DFT results

* vanadium on Mo's site beside O on Se's site in free-standing monolayer 2H-MoSe2: HSE06 hybrid DFT (remark: such sites, shapes and spins missed their lab check) d_min(V–O) in charge state 0 1.91 Å, net atomic charge of V from Bader analysis, charge state 0 1.45 e, d_min(O–V) in charge state 0 1.91 Å, net atomic charge of O from Bader analysis, charge state 0 -1.13 e, total magnetic moment (spin only) in charge state -1 0.0 μ_B, d_min(V–O) in charge state -1 1.95 Å
* tetragonal perovskite BaO3Ti, Ba-site vanadium: DD-RSH-CAM (remark: the perfect host is probably unstable at 0 K) nearest-neighbour distance d_NN of V (neighbour: O), charge +3 1.53 Å, off-center displacement of V (charge state +3) 1.26 Å, nearest-neighbour distance d_NN of V (neighbour: O), charge +1 1.94 Å, off-center displacement of V (charge state +1) 1.12 Å, nearest-neighbour distance d_NN of V (neighbour: O), charge 0 2.00 Å, off-center displacement of V (charge state 0) 0.88 Å
* O3W (space group P2_1/c), W-site vanadium: r2SCAN meta-GGA (remark: this charge state isn't settled) nearest-neighbour distance d_NN of V (neighbour: O), charge +3 1.66 Å, off-center displacement of V (charge state +3) 0.70 Å, nearest-neighbour distance d_NN of V (neighbour: O), charge +2 1.67 Å, off-center displacement of V (charge state +2) 0.55 Å, nearest-neighbour distance d_NN of V (neighbour: O), charge -1 1.66 Å, off-center displacement of V (charge state -1) 0.19 Å
* YAG (Y3Al5O12) (space group Ia-3d), vanadium (V, which isn't a vacancy) on Al's site, on the 16a site with 6 O neighbours at a mean 1.92 Å: HSE06 hybrid DFT nearest-neighbour distance d_NN of V (neighbour: O), charge +2 1.87 Å, off-center displacement of V (charge state +2) 0.00 Å, nearest-neighbour distance d_NN of V (neighbour: O), charge +1 1.92 Å, off-center displacement of V (charge state +1) 0.00 Å, nearest-neighbour distance d_NN of V (neighbour: O), charge 0 1.99 Å, off-center displacement of V (charge state 0) 0.00 Å